Computed values

| compound | space group | method | result |
|---|---|---|---|
| monoclinic ZrSn₆F₁₆ | C2/c, #15 | r²SCAN+rVV10 | E_form -2.8 eV/atom |
| orthorhombic AlOI | Pmmn, #59 | r²SCAN+D4 | min. optical phonon freq. (Γ point) 51 cm⁻¹; top of the phonon spectrum at Γ with the LO–TO correction applied 717 cm⁻¹ |
| orthorhombic ZrNbGe₂ | Cmcm, #63 | r2SCAN | atomic volume 19 Å3/atom |
| tetragonal Mg₂CdAsN | P4/mmm, #123 | r2SCAN | E_form -0.5 eV/atom |